Calculated properties

Compound & System & Theory & Remark & Core-level Mo 3d5/2 binding energy (from the Fermi level, calibrated to one measured line) [eV] & Core-level Mo 3d5/2 binding-energy shift (relative to the substrate's own line) [eV] \\
\hline
Mo(110), with half a layer of O in threefold hollows (2×1) & Mo atom (in C5MoO5; bonded to 5 C, and to O of the surface) of reacted Mo(CO)6 (split into C5MoO5 (on Mo and O) and CO (on Mo)), coverage 0.89 per nm² & PBEsol ΔSCF on r2SCAN+rVV10 geometries & its lab check passed, but had no case like this; other products may be lower; less sure for a transition metal in a compound & 228.16 & 0.26 \\